We ran r²SCAN+rVV10 on polar o-ZrO2 co-doped with cation-site Sc (3.12%) and anion-site Cl (1.56%) (stress-free, one quasi-random Zr31ScO63Cl cell) and found that its effective coordination number of Cl is 3.0 and its d_mean(Cl), bond length is 2.444 Å.